DFT results

formula	space group	case	functional	remark	result
B₂NP	I4̄2d	-	HSE06+BSE	-	refractive index at 589 nm with excitons 2.799
PtN₂O₂	R3̄m	-	HSE06+D3	-	lattice constant a 3.122 Å; density 6.148 g/cm³; mean distance to the nearest neighbour 1.653 Å; shortest distance from Pt to its first shell of neighbours 2.020 Å; longest distance from Pt to its first shell of neighbours 2.020 Å
Rb₂LiTeH	P4/mmm	-	DFT (LDA)	-	formation energy -0.61 eV/atom
InGa₂Al₂P₅	Cm	-	DFT-r2SCAN	-	formation energy -0.57 eV/atom
Li3AsSe3S	Cm	-	DFT-HSE06	-	formation energy -0.84 eV/atom
Sr₂Ca₄TeSe₅	C2	-	DFT-r2SCAN	-	lattice constant a 7.512 Å; lattice constant b 13.00 Å; lattice constant c 7.506 Å; density 4.127 g/cm³; mean distance to the nearest neighbour 3.009 Å; β of the conventional cell 109.6 °
RbAuF₆	R3̄m	-	PET-MAD-S 1.6 (machine-learned potential)	-	volume 16.4 Å³/atom
SrLaAg₂Ga₂	P3̄m1	-	MS-B86bl	-	calculated band gap 0.00 eV
Mg2C	Fm-3m	-	PBEsol+SOC	-	volume 13.3 Å³/atom
Ni₂CuTi	I4/mmm	-	DFT-PBEsol	-	phonon-limited resistivity at 300 K 10.6 μΩ cm
Y4MgAg	P4/mmm	-	AM05	-	calculated band gap 0.00 eV
rock salt TaC	Fm3̄m	+1.5% strain applied along the [111] axis	DFT (LDA)	without LO-TO splitting	highest zone-center phonon frequency 566 cm-1